HSE06 predicts that a Si dangling bond (backed by two Si and one O) with added Cl near the interface of HfSiO4 on Si(001) (0.7 Å into the Si from interface 1, the upper (001) face of Si against HfSiO4) (remark: one site in one model; shallow levels aren't counted; a lower structure may be missing) has a stable charge across the gap of Si of 0.00 e.